Computed values

According to ωB97X-D3(BJ), the gas-phase ligand exchange Ni(CH2CHCH2)Cp + BCl3 → NiCpCl + BCl2CH2CHCH2 (remark: spin-contaminated) has an entropy of the singlet transition state for step 1 of 2 relative to the separated reactants at 298 K and 1 bar of -177.0 J/(mol K) and a change in zero-point energy from the free reactants to the transition state of step 1 of 2 on the singlet surface of 1.2 kJ/mol.
According to ωB97X-D3(BJ), the gas-phase protolysis Co(EtCp)2 + HI → Co(EtCp)I + EtCpH (EtCpH: 1-ethylcyclopentadiene) has a transition-state entropy at 298 K and 1 bar (relative to the separated reactants, doublet path, step 2 of 2) of -160.1 J/(mol K) and a zero-point contribution to the transition-state enthalpy (relative to the separated reactants, doublet path, step 2 of 2) of 20.1 kJ/mol.
According to ωB97X-D3(BJ), the gas-phase reaction Ru(cyclo[CHCHCHCHN])(EtCp) + Si(CH3)(OSiH3)3 → Ru(cyclo[CHCHCHCHN])(CH3) + Si(OSiH3)3(cyclo[C(CH2CH3)CHCHCHCH]) (second reactant: a molecular model of a methyl; surface modeled: a low-k organosilicate) has an entropy of the singlet transition state for step 1 of 2 relative to the separated reactants at 298 K and 1 bar of -233.4 J/(mol K) and a change in zero-point energy from the free reactants to the transition state of step 1 of 2 on the singlet surface of 3.7 kJ/mol.
At the ωB97X-D3(BJ) level, the addition CrO2Cl2(g) + BCl3(g) → CrO(BCl2O)Cl3(g) shows an entropy of the singlet transition state for step 1 of 2 relative to the separated reactants at 298 K and 1 bar of -178.9 J/(mol K) and a change in zero-point energy from the free reactants to the transition state of step 1 of 2 on the singlet surface of 2.8 kJ/mol.
According to ωB97X-D3(BJ), the gas-phase silylation W(CH3)6 + Si2H6 → W(SiH3)(CH3)5 + SiH3CH3 has a S(TS) − S(reactants) at 298 K and 1 bar, singlet path, reactants at infinite separation of -225.5 J/(mol K) and a ΔZPE‡, singlet, vs. separated reactants of 27.6 kJ/mol.
At the ωB97X-D3(BJ) level, the gas-phase ligand-exchange reaction TaHI4 + AlH3 → TaH2I3 + AlH2I shows an entropy of the singlet transition state for step 2 of 2 relative to the separated reactants at 298 K and 1 bar of -160.4 J/(mol K) and a change in zero-point energy from the free reactants to the transition state of step 2 of 2 on the singlet surface of 11.0 kJ/mol.
At the ωB97X-D3(BJ) level, the gas-phase ligand exchange ZrF4 + SiH2Cl2 → ZrHF3 + SiHCl2F shows an entropy of the singlet transition state for step 2 of 2 relative to the separated reactants at 298 K and 1 bar of -160.9 J/(mol K) and a change in zero-point energy from the free reactants to the transition state of step 2 of 2 on the singlet surface of 1.3 kJ/mol.
According to ωB97X-D3(BJ), the protonolysis reaction Ta(OH)3I2(g) + H2O(g) → Ta(OH)4I(g) + HI(g) has an entropy of the singlet transition state for step 2 of 2 relative to the separated reactants at 298 K and 1 bar of -150.9 J/(mol K) and a change in zero-point energy from the free reactants to the transition state of step 2 of 2 on the singlet surface of -9.6 kJ/mol.
According to ωB97X-D3(BJ), the gas-phase ligand-exchange reaction BBr3 + AlI3 → BBr2I + AlBrI2 has an entropy of the singlet transition state for step 2 of 2 relative to the separated reactants at 298 K and 1 bar of -172.0 J/(mol K) and a change in zero-point energy from the free reactants to the transition state of step 2 of 2 on the singlet surface of -0.1 kJ/mol.
At the ωB97X-D3(BJ) level, the gas-phase ligand exchange Pt(CH3)2(cod) + SiH(CH3)3 → PtH(CH3)(cod) + Si(CH3)4 (cod: 1,5-cyclooctadiene) shows an entropy of the singlet transition state for step 1 of 2 relative to the separated reactants at 298 K and 1 bar of -194.2 J/(mol K) and a change in zero-point energy from the free reactants to the transition state of step 1 of 2 on the singlet surface of 8.2 kJ/mol.
At the ωB97X-D3(BJ) level, the gas-phase reaction Hf(CH3O)(MeCp)2(CH3) + HOSiH2OSiH2OH → Hf(OSiH2OSiH2OH)(CH3O)(MeCp)(CH3) + MeCpH (path: direct proton transfer from the second OH; second reactant: a molecular model of a pair of neighbouring silanols; surface modeled: silica; MeCpH: 1-methylcyclopentadiene) shows an entropy of the singlet transition state for step 1 of 2 relative to the separated reactants at 298 K and 1 bar of -213.9 J/(mol K) and a change in zero-point energy from the free reactants to the transition state of step 1 of 2 on the singlet surface of -9.9 kJ/mol.
At the ωB97X-D3(BJ) level, the gas-phase ligand exchange Ir(CH3)F5 + Al(CH3)3 → Ir(CH3)2F4 + Al(CH3)2F shows a transition-state entropy at 298 K and 1 bar (relative to the separated reactants, quartet path, step 2 of 2) of -160.3 J/(mol K) and a zero-point contribution to the transition-state enthalpy (relative to the separated reactants, quartet path, step 2 of 2) of 0.6 kJ/mol.
At the ωB97X-D3(BJ) level, the gas-phase ligand exchange Ni(dmap)2 + Si2H6 → NiH(dmap) + CH3N(CH3)CH2CH(CH3)OSiH2SiH3 (dmap: 1-dimethylamino-2-propoxide) shows a transition-state entropy at 298 K and 1 bar relative to the separated reactants, triplet path, step 2 of 2 of -172.9 J/(mol K) and a ΔZPE‡ (triplet path, step 2 of 2, relative to separated reactants) of 5.9 kJ/mol.
According to ωB97X-D3(BJ), the gas-phase oxidative addition Rh(CH2CHCH2)(CO)2 + SiH4 → RhH(CH2CHCH2)(SiH3)(CO)2 has a S(TS) − S(reactants) at 298 K and 1 bar, singlet path, reactants at infinite separation of -147.8 J/(mol K) and a ΔZPE‡, singlet, vs. separated reactants of 6.8 kJ/mol.
At the ωB97X-D3(BJ) level, the gas-phase oxygen transfer Ir(EtCp)(CO) + N2O → IrO(EtCp)(CO) + N2 shows an entropy of the singlet transition state for step 1 of 2 relative to the separated reactants at 298 K and 1 bar of -176.4 J/(mol K) and a change in zero-point energy from the free reactants to the transition state of step 1 of 2 on the singlet surface of 1.4 kJ/mol.
According to ωB97X-D3(BJ), the gas-phase protolysis PtF5I + HI → PtF4I2 + HF has a transition-state entropy at 298 K and 1 bar relative to the separated reactants, triplet path, step 2 of 2 of -128.5 J/(mol K) and a ΔZPE‡ (triplet path, step 2 of 2, relative to separated reactants) of 10.8 kJ/mol.
According to ωB97X-D3(BJ), the gas-phase ligand-exchange reaction Rh(CH2CHCH2)(CO)2 + GeH4 → RhH(CO)2 + GeH3CH2CHCH2 has an entropy of the singlet transition state for step 2 of 2 relative to the separated reactants at 298 K and 1 bar of -155.2 J/(mol K) and a change in zero-point energy from the free reactants to the transition state of step 2 of 2 on the singlet surface of 8.1 kJ/mol.